First-principles data

TaNb6Ru in I4/mmm | r2SCAN meta-GGA | D(EF) with spin-orbit interaction 0.80 per eV per atom | cohesive energy with SOC 6.59 eV atom⁻¹